{"compound": "InGaAs2(001) [P-4m2] [zincblende (100)]/MgSe(100) [Fm-3m]", "method": "r2SCAN+rVV10", "work of separation [J/m²]": 0.38, "shortest distance across [Å]": 2.54, "interface dipole [eV]": 0.77}
{"compound": "Zr-terminated aluminium diboride-type ZrB2(0001) with a Pd(111) overlayer", "method": "r2SCAN+rVV10", "remark": "this method failed its lab check", "work of separation [J/m²]": 5.52, "work of adhesion (at most twice the metal's surface energy) [J/m²]": 3.78, "contact angle [degrees]": 0}
{"compound": "YZn12/Ge(111) contact", "method": "r²SCAN", "interface energy [J/m²]": 0.66}
{"compound": "Ti2AlN(0001) [P6_3/mmc]/Co(111) [Fm-3m]", "method": "r2SCAN+rVV10", "work of separation [J/m²]": 5.51, "shortest distance across [Å]": 2.40, "contact potential [eV]": -0.24}
{"compound": "LaMg2(100) [Fd-3m]/PaAs2(001) [P4/nmm]", "method": "r2SCAN+rVV10", "work of separation [J/m²]": 1.56, "shortest distance across [Å]": 2.74, "contact potential [eV]": -1.65}
{"compound": "PbTe(111) [Fm-3m]/InS(010) [Pnnm]", "method": "r2SCAN+rVV10", "work of separation [J/m²]": 0.46, "shortest distance across [Å]": 2.82, "interface dipole [eV]": -1.83}
{"compound": "PrCd(110) [Pm-3m]/Sr(0001) [P6_3/mmc]", "method": "r2SCAN+rVV10", "work of separation [J/m²]": 1.28, "shortest distance across [Å]": 3.43, "contact potential [eV]": 0.46}
{"compound": "crystalline Ti3AlC4 on amorphous Al2O3, with 4.5 interfacial O atoms per nm²", "method": "r²SCAN", "remark": "a learned potential made the glass; this method failed its lab check", "effective work function [eV]": 3.805}
{"compound": "AlxGa1−xAs (x = 0.8125)/InxAl1−xAs (x = 0.0625) heterojunction on a (001) GaAs0.5625P0.4375 substrate", "method": "HSE06 with spin–orbit coupling", "electron barrier from the first layer into the second [eV]": -0.084, "hole barrier from the first layer into the second [eV]": 0.044, "theoretical first layer's gap [eV]": 1.817, "theoretical second layer's gap [eV]": 1.776}
{"compound": "Fm-3m SrO(100) on Fd-3m ZnCr2O4(100)", "method": "r2SCAN+rVV10 with HSE06 band edges", "valence offset (film less substrate) [eV]": 0.26, "conduction offset (film less substrate) [eV]": 0.77}
{"compound": "Hf2Ga/ZnO(000-1) contact", "method": "r²SCAN", "interface energy [J/m²]": -6.09}
{"compound": "AgInSe2(110) [I-42d]/CuI(110) [F-43m]", "method": "r2SCAN+rVV10", "work of separation [J/m²]": 0.67, "shortest distance across [Å]": 2.34, "interface dipole [eV]": 0.21}
{"compound": "PbPd on amorphous ZrO2", "method": "r²SCAN", "remark": "a learned potential made the glass", "work function of the parted electrode [eV]": 3.943, "unrelaxed work of separation [J/m²]": 0.204}
{"compound": "BaSe(100) [Fm-3m]/CaCl2(010) [Pnnm]", "method": "r2SCAN+rVV10", "work of separation [J/m²]": 0.27, "shortest distance across [Å]": 2.99, "interface dipole [eV]": -1.39}
{"compound": "TaN-terminated ε-Fe2N-type Ta2N(11−21) with a Pb(111) overlayer", "method": "r2SCAN+rVV10", "work of separation [J/m²]": 1.88, "work of adhesion (at most twice the metal's surface energy) [J/m²]": 0.93, "contact angle [degrees]": 0, "spacing [Å]": 2.40}
{"compound": "Hg0.375Cd0.625S0.3125Se0.6875/In0.0625Al0.9375P0.125Sb0.875 heterojunction on a (110) AlAs0.0625Sb0.9375 substrate", "method": "HSE06 with spin–orbit coupling", "hole barrier from the first layer into the second [eV]": -0.881, "theoretical first layer's gap [eV]": 0.808, "theoretical second layer's gap [eV]": 1.406}